Simulation summary

At the binary-encounter-Bethe (BEB) theory on Hartree-Fock orbitals with an ωB97M-V threshold level, gaseous PH2 (name: phosphorus dihydride) (remark: not checked against measurements) shows a total electron-impact ionization cross section at 10 eV of 0.0336 Å², a total electron-impact ionization cross section at 12 eV of 0.345 Å², a total electron-impact ionization cross section at 15 eV of 1.11 Å², a total electron-impact ionization cross section at 20 eV of 2.32 Å², a total electron-impact ionization cross section at 30 eV of 3.77 Å² and a total electron-impact ionization cross section at 50 eV of 4.62 Å². According to rev-vdW-DF2, an adlayer of atomic O on N-terminated ε-TaN(10-11) (1.12 nm² cell) (remark: the surface itself rearranges; the thin slab's top layer has slid) has a work function (12.5 per nm²) of 6.23 eV and a mean Bader charge per adsorbate (12.5 per nm²) of -1.06 e. At the HSE06 on r²SCAN geometries level, an In atom (neighbours O at 2.10, 2.14, 2.16, 2.18 and 2.18 Å; nearest metal Ga at 3.36 Å; 3.1 Å from the defect) at interstitial H (charge 0; as H on metal; nearest metals In at 2.3 Å, Ga at 3.1 Å, In at 3.1 Å, Zn at 3.2 Å and In at 3.2 Å) in reduced-density amorphous InGaZnO4 (ρ = 5.24 g cm⁻³) (remark: a learned potential made the glass; this method's Ga and In couplings were 30 to 70% too small in two measured radicals; the isotropic part lacks core polarization; this form is never the stable one in HSE06) shows an isotropic ¹¹⁵In hyperfine coupling of -36.5 MHz, a principal ¹¹⁵In hyperfine value (smallest in size) of -35.6 MHz, a principal ¹¹⁵In hyperfine value (middle in size) of -36.7 MHz and a principal ¹¹⁵In hyperfine value (largest in size) of -37.2 MHz. According to PBEsol ΔSCF on HSE06 geometries, an In atom (bonded to 4 O at 2.07 to 2.29 Å and 1 N at 2.14 Å; bonded to the added N; 1.1 Å into the amorphous InGaZnO4 from the interface) at an O vacancy with added N (charge -1; 2.5 Å into the amorphous InGaZnO4 from the interface) in a stack of all-amorphous Al2O3-on-InGaZnO4 stack (remark: atoms' shifts narrowly missed their lab check; one small model of the interface; includes a wider rearrangement of the stack) has a core-level In 3d binding-energy shift (relative to the mean line inside the amorphous InGaZnO4 without the defect) of 0.01 eV, an initial-state part of the In 3d shift (relative to the mean line inside the amorphous InGaZnO4 without the defect) of 0.01 eV and a final-state (screening) part of the In 3d shift (relative to the mean line inside the amorphous InGaZnO4 without the defect) of 0.00 eV. According to ωB97M-V//ωB97X-D3(BJ), the gas-phase dissociation AsCl2(SH)⁻ → AsCl(SH) + Cl⁻ (remark: not checked against measurements) has a dissociation energy at 0 K of 1.38 eV. According to PBEsol + Boltzmann transport with a constant relaxation time, TiCuGe (Pnma) (r2SCAN structure, axes b < a < c) (remark: the same calculation in r2SCAN missed its lab check on Hall coefficients for a constant mean free path) has an ordinary weak-field Hall coefficient at 295 K (negative if electron-like) (field along a) of 0.406 ×10⁻¹⁰ m³/C, an ordinary weak-field Hall coefficient at 295 K (negative if electron-like) (field along b) of 5.92 ×10⁻¹⁰ m³/C, an ordinary weak-field Hall coefficient at 295 K (negative if electron-like) (field along c) of 4.42 ×10⁻¹⁰ m³/C and an ordinary weak-field Hall coefficient at 295 K (negative if electron-like) (averaged over directions) of 3.58 ×10⁻¹⁰ m³/C. At the RPBE level, Mn at the Mo(110)/α-quartz SiO2(0001) coincidence interface with O-terminated SiO2 (solute coverage 1 atom per 1.19 nm², 17:6 coincidence cell, 4.7° rotation, SiO2 strained -0.9% and -4.3%) (remark: not checked against measurements; an idealized interface, with no sites tried inside the SiO2; the partner has distorted) shows a segregation energy from a substitutional site in bulk Mo (negative if bound) (most stable site) of -0.70 eV. At the rev-vdW-DF2//r²SCAN+rVV10 level, the reaction MoCl5 → MoCl4* + Cl* at a full inhibitor layer of ethanol (bound by EtOH → C2H5O* + ½ H2; 4.2 per nm²) on bare Pt(111) slab (A = 1.67 nm² per cell) (remark: not checked against measurements; the reference layer relaxed to a lower form) shows a reaction energy (from the separated reactants to the adsorbed products) of -0.72 eV. According to a collision-limit estimate on r²SCAN-D4//PBE0-D3(BJ) with Lindemann falloff, the gas-phase reaction cyclo[CH(CH(CH3)2)CH2CH2CH(CH3)CH2CH2] → cyclo[CH(CH3)CH2CH2CH(CHCH3)CH2CH2] + CH3 (remark: not checked against measurements) has a log10 of an upper bound on the rate constant in s⁻¹ (300 °C, in 100 Pa of N2) of -8.8. According to PBE0-D3(BJ)//ωB97X-D3(BJ), the process e⁻ + In(SiCl3)Cl2 → InCl2 + SiCl3⁻ (dissociative attachment, gas phase) (remark: not checked against measurements) has a thermochemical threshold energy at 0 K of -0.37 eV. According to rev-vdW-DF2, the reaction CH2CH* + O* → CH2C* + OH* on the Cu(111) surface (remark: not checked against measurements) has a reaction energy (each species adsorbed separately) of -0.24 eV. According to r²SCAN+rVV10, tetrakis(dimethylamido)titanium adsorbed on a full inhibitor layer of bis(dimethylamino)dimethylsilane (bound by SiMe2(NMe2)2 → SiC6H17N2* + ½ H2; 1.9 per nm²), less one molecule per cell, on bare Ru(0001) slab (A = 1.57 nm² per cell) (remark: it binds more strongly between the inhibitors) has a shortest distance from the molecule's H to the surface's Ru of 2.28 Å, a height of the precursor's Ti above the undisturbed layer's top heavy atom of 0.6 Å and a net Bader charge of the adsorbed molecule of -0.05 e. According to PBE0-D3(BJ)//ωB97X-D3(BJ), the ionizing electron–Sn(OH)4 collision in the gas phase that yields the Sn(OH)3 cation, a neutral OH fragment and 2 free electrons (remark: not checked against measurements) has a thermochemical threshold energy at 0 K of 11.66 eV. According to transition-state theory on rev-vdW-DF2//r²SCAN+rVV10, the reaction Zr(NMe2)4 → Zr(NMe2)3* + NMe2* (Zr(NMe2)4 = tetrakis(dimethylamido)zirconium) on bare W(110) (1.13 nm² cell, gas at 10 Pa) (remark: this method missed its lab check on sticking probabilities; a higher saddle may lie on the way; crowded by its periodic images; the product can fall back, so it assumes a further step that takes 1 s; with estimated vibrations) has a log10 of the net rate per site in s⁻¹, ignoring competing reactions (150 °C) of 3.7, a log10 of the net rate per site in s⁻¹, ignoring competing reactions (250 °C) of 3.0, a log10 of the net rate per site in s⁻¹, ignoring competing reactions (350 °C) of 2.5 and a log10 of the net rate per site in s⁻¹, ignoring competing reactions (450 °C) of 2.2. According to rev-vdW-DF2, the loss of one I atom from adsorbed SiI4 to the Co/Si-terminated CoSi(100) surface, leaving SiI3* and I* (remark: this method missed its lab check; an adsorbate has partly split; further bonds break past the saddle) has an activation barrier from the adsorbed reactant of 0.01 eV. At the PBEsol ΔSCF on r²SCAN geometries level, the C-C pair (C(O)–C(O)) in m-HfO2 (charge 0, on the O site with 4 Hf at 2.14 to 2.25 Å and the O site with 3 Hf at 2.04 to 2.14 Å, atom: C with 1 C at 1.39 Å and 3 Hf at 2.16 to 2.39 Å, part of the defect) (remark: such values missed their lab check) shows a core-level C 1s binding-energy shift (relative to interstitial C at charge +4) of -8.57 eV. At the binary-encounter-Bethe (BEB) theory on Hartree-Fock orbitals with an ωB97M-V threshold level, gaseous BMe2(NMe2) (name: (dimethylamino)dimethylborane) (remark: not checked against measurements) shows an electron-impact ionization rate coefficient (Maxwellian electrons, kT = 2 eV) of 3.1e-16 m³/s, an electron-impact ionization rate coefficient (Maxwellian electrons, kT = 3 eV) of 2.5e-15 m³/s, an electron-impact ionization rate coefficient (Maxwellian electrons, kT = 5 eV) of 1.8e-14 m³/s and an electron-impact ionization rate coefficient (Maxwellian electrons, kT = 10 eV) of 9.9e-14 m³/s. At the r2SCAN meta-GGA level, polar o-ZrO2 with 12.5% of the cations replaced by Ce ((001) film with εxx = εyy = -2% in the film plane, one quasirandom Zr28Ce4O64 supercell, monodomain, index 1 for the long axis, index 3 for the polarization direction relative to fluorite) (remark: not checked against measurements) shows an elastic constant C44 of 83 GPa, an elastic constant C55 of 84 GPa and an elastic constant C66 of 124 GPa. At the PBE0-D3(BJ)/SMD//B3LYP-D4 with 12 explicit outer waters level, the aqueous complex-formation reaction Cu(H2O)4⁺ + C7H5O2⁻ = Cu(C7H5O2)(H2O)⁰ + 3 H2O (ligand, in any protonation state: benzoate) (remark: the same calculation in ωB97M-V/SMD missed its lab check; the method's mean absolute error on like measurements is 2.2 log units) shows a log10 of the binding constant at 25 °C of 2.5. According to GGA-PBEsol, tetragonal (P42/nmc) HfO2 co-doped with Gd on 6.25% and Ti on 3.12% of the cation sites, with compensating vacancies on 1.56% of the O sites (fully relaxed, single Hf29Gd2TiO63 SQS) (remark: the same calculation in r2SCAN+rVV10 missed its lab check) has an energy relative to the polar Pca21 phase of 20.2 meV per formula unit. At the r2SCAN meta-GGA level, a Ga atom (with a share of the trapped electrons; neighbours O at 1.84, 1.87 and 1.93 Å; nearest metal Ga at 2.43 Å; 4.58 Å from the defect) at an O vacancy holding one H (charge -1; as H on metal; the missing O was bonded to 3 Ga; nearest metals Ga at 1.9 Å, Ga at 2.0 Å, Ga at 2.6 Å, Ga at 3.2 Å and Ga at 3.4 Å) in amorphous In-Ga oxide (In:Ga = 1:5) (remark: not checked against measurements; a learned potential made the glass; metals trap two of the electrons, and in HSE06 such forms are almost never as stable as charge +1; without the cell's charged background, about 0.2 eV higher per unit of positive charge; with the core hole its sign may differ) shows an initial-state Ga 1s binding-energy shift (relative to its element's mean in the defect-free film) of 0.20 eV and an initial-state Ga 1s binding-energy shift (relative to the same atom without the defect) of 0.13 eV. At the PBE0-D3(BJ) level, gaseous Hf(CH2Ph)Cl3 shows a dipole moment of 3.54 D, a HOMO energy of -6.88 eV, a theoretical HOMO-LUMO gap of 4.92 eV, a zero-point energy of 318.0 kJ/mol, a standard entropy at 298 K of 485 J/(mol K) and a harmonic wavenumber of the strongest infrared band of 377 cm-1. At the r²SCAN+rVV10 level, NaCl-type Al0.67Sc0.33N with titanium substituting for 4.17% of the cations and carbon for 4.17% of the anions (fully relaxed, single Al30Sc16Ti2C2N46 SQS) (remark: this method missed its lab check) shows an energy relative to the wurtzite phase of 92.7 meV per formula unit. At the HSE06-D3(BJ)//r²SCAN+rVV10 with a ωB97M-V cluster correction level, the reaction O-SiH2(NEt2)* + H → O-SiH2(NEtCHMe)* + H2 (hydrogen abstraction by a radical; following O-H* + SiH2(NEt2)2 → O-SiH2(NEt2)* + HNEt2; the grafted Si is bonded to one O of the surface) on α-cristobalite SiO2(101) with a single-silanol density of 4.9 nm⁻² (in-plane supercell area of 1.63 nm²) (remark: not checked against measurements; no other adsorption site was searched) shows an adsorption energy before reaction (negative if bound) of 0.15 eV. At the r2SCAN meta-GGA level, an O atom (bonded to 1 In and 3 Zn; 3.47 Å from the defect) at an O vacancy holding one H (charge +1; as H on metal; the missing O was bonded to 1 In and 3 Zn; nearest metals Zn at 1.9 Å, Zn at 1.9 Å, Zn at 2.5 Å, In at 2.7 Å and In at 3.3 Å) in amorphous indium zinc oxide with an atomic In:Zn ratio of 1:3 (remark: not checked against measurements; a learned potential made the glass; the structure isn't a minimum in HSE06; without the cell's charged background, about 0.2 eV higher per unit of positive charge; with the core hole its sign may differ) shows an initial-state O 1s binding-energy shift (relative to its element's mean in the defect-free film) of -0.15 eV and an initial-state O 1s binding-energy shift (relative to the same atom without the defect) of -0.06 eV. At the RPBE ΔSCF on r²SCAN+rVV10 geometries level, a surface Mo atom (bonded to 10 Mo, and to Cl and B of the adsorbate; 0.1 Å above the adsorbate-free surface's top heavy atom; one of 3 alike) beside intact adsorbed BCl3 on bare Mo(110) (coverage 0.89 per nm²) (remark: its lab check passed, but had no case like this; at best metastable, as a reacted form is lower) shows a core-level Mo 3d5/2 binding energy (from the Fermi level, calibrated to one measured line) of 227.84 eV and a core-level Mo 3d5/2 binding-energy shift (relative to the substrate's own line) of -0.05 eV. According to PBEsol ΔSCF on r²SCAN+rVV10 geometries, a surface Ir atom (bonded to 9 Ir, and to I of the adsorbate; 1.2 Å below the adsorbate-free surface's top heavy atom; one of 4 alike) beside reacted HfI4 (split into HfI3 (on Ir and O) and I (on Ir)) on Ir(111), with a quarter layer of O in fcc hollows (2×2) (coverage 0.98 per nm²) (remark: its lab check passed, but had no case like this; other products may be lower) has a core-level Ir 4f7/2 binding energy (from the Fermi level, calibrated to one measured line) of 60.46 eV and a core-level Ir 4f7/2 binding-energy shift (relative to the substrate's own line) of -0.35 eV. At the r2SCAN meta-GGA level, an additional H2O unit in noncrystalline Ga2O3 (present as the molecule or as two hydroxyl species) (at a site beside a void where it rests at charge 0 as two hydroxyls, with O bonded to Ga at 1.88 Å, Ga at 1.95 Å, and O bonded to Ga at 1.99 Å, Ga at 2.03 Å, Fermi level at the conduction band minimum, against water vapour) (remark: a learned potential made the glass; not checked against measurements, and a related check on crystals missed; without dispersion; one site in one model; includes a lasting rearrangement of the glass) shows a formation energy (charge 0) of -0.97 eV. According to ωB97M-V//ωB97X-D3(BJ), the unimolecular gas-phase decomposition of the rearranged CHF2O monocation to CHF2⁺ + O (parent molecule: difluoromethoxy radical) (remark: not checked against measurements) has a dissociation energy at 0 K of 5.62 eV. At the r2SCAN meta-GGA level, oxygen-vacancy–hydrogen complex near the interface of an amorphous HfO2 film on amorphous In2O3 (at a depth of 6.5 Å in amorphous In2O3 from interface 1) (remark: one site in one model; the passivant doesn't stay bonded at the defect; its depth differs with its charge; this method missed its lab check) shows a O-H bond length (charge state +3) of 0.987 Å, a harmonic O-H stretch wavenumber (charge state +3) of 3344 cm-1, an anharmonic O-H stretch wavenumber (charge state +3) of 3060 cm-1, a harmonic O-D stretch wavenumber (charge state +3) of 2435 cm-1 and an anharmonic O-D stretch wavenumber (charge state +3) of 2286 cm-1. According to rev-vdW-DF2//r²SCAN+rVV10, the etch step (*Si)2(*SiH)Si(OH) + HBr(g) → (*Si)2SiBr(OH) + *SiH2 (HBr breaking the Si-Si dimer bond) on Si(100)-(2×1) with one OH and one H on each dimer, all OH on the same side of the dimer row (surface area of 1.18 nm² per cell) (remark: not checked against measurements) has an adsorption energy before reaction (negative if bound) of -0.48 eV and a reaction energy (from the separated reactants to the product) of -0.93 eV. According to r²SCAN-D4/SMD//B3LYP-D4 with 12 explicit outer waters, F⁻ binding to [ZrF(H2O)7]³⁺ in water to give [ZrF2(H2O)6]²⁺ and H2O (remark: the same calculation in ωB97M-V/SMD missed its lab check; the method's mean absolute error on like measurements is 1.9 log units) has a log10 of the binding constant at 25 °C of 8.4.